Calculated properties

Formula; Symmetry; Case; Method; Remark; Result
Cs2As2TeSSe4; P1; -; r2SCAN; doubtful; directional harmonic mean hole mass ⟨1/mh*⟩⁻¹ 1.050 m₀
NiAs-type scandium monotelluride; -; -2% uniaxial strain along [1-100]; v2-sregTM; -; "DOS near EF (about ±0.2 eV) 0.808 states/eV per atom; Fermi velocity averaged over the Fermi surface 3.020 10⁵ m/s"
AgNiTi2; Fm-3m; -; PET-OMat-S (machine-learned potential); -; atomic volume 16 A^3/atom
In2Au2Sb; P-3m1; -1.5% uniaxial strain along [11-20]; LDA; -; DOS near EF (about ±0.2 eV) 0.395 states/eV per atom
MgB2Se4; I4/m; -; r2SCAN+D3(BJ)-ATM; -; "average ε∞ 5.904; long-wavelength index of refraction (isotropic average) 2.430"
LaRuIrP2; I-4m2; -; vdW-DF-cx; -; atomic volume 18 A^3/atom
Y2ScInN4; Pmmm; -; PBEsol; doubtful; static εr 143
GaTi2P; Cmcm; -; PBEsol; -; B0 133 GPa
AgVZr; P4/nmm; at 7.5 GPa; r2SCAN-L; -; DOS near EF (about ±0.2 eV) 0.804 states/eV per atom
PbGaHf4As6; I-42m; -; PBEsol; -; formation enthalpy -0.6 eV atom⁻¹
HfZrMo2Si2; Cm; -; PBEsol; -; atomic volume 16 A^3/atom
Ga2InPAs2; Cm; -; PET-OMAD-S (machine-learned potential); -; B0 64 GPa